crystal, case, functional, remark, surface stress f along the 3.29 Å cell axis (f > 0 for tension) [N/m], "surface stress f⊥ (perpendicular to the 3.29 Å cell edge, positive for tension) [N/m]", abs. shear surface stress (along the 3.29 Å cell axis) [N/m]
free-standing (0001) film of 12 cation layers cut from layered hexagonal (P63/mmc) AlN, "pristine surface, indexed using lattice parameters 3.3, 3.3 and 4.1 Å", r2SCAN+rVV10, not checked against measurements, 4.47, 4.47, 0.00